Computed values

Crystal  Functional  Remark  Result
a-Hf-Si-Zr-Al-O (cation ratio Hf:Si:Zr:Al = 70:16:8:6)  r2SCAN+rVV10  a learned potential made the glass  mass density ρ<sub>m</sub> 7.690 g cm⁻³; Young modulus 129.458 GPa; mean coordination of the cations 5.790; average distance between bonded atoms 2.037 Å; formation energy relative to the pure elements -3.557 eV atom⁻¹
a-Hf-Ta-Al-Zr-O (cation ratio Hf:Ta:Al:Zr = 71:12:10:7)  r2SCAN+rVV10  a learned potential made the glass  specific heat capacity in the harmonic approximation at 500 K 0.351 J/g·K; specific heat capacity in the harmonic approximation at 600 K 0.363 J/g·K
a-Sn-Ga-O (cation ratio Sn:Ga = 72:28)  r2SCAN+rVV10  a learned potential made the glass; this method failed its lab check; its conductivities tend to be low  AF thermal conductivity at 100 K 0.448 W/(m·K); AF thermal conductivity at 150 K 0.603 W/(m·K); AF thermal conductivity at 200 K 0.711 W/(m·K); AF thermal conductivity at 250 K 0.787 W/(m·K); AF thermal conductivity at 400 K 0.906 W/(m·K); AF thermal conductivity at 500 K 0.942 W/(m·K)
a-SiC<sub>0.099</sub> (ρ = 2.411 g/cm³)  r2SCAN with HSE06's shift  a learned potential made the glass; this method failed a lab check: refractive index  optical constant n at 633 nm 4.388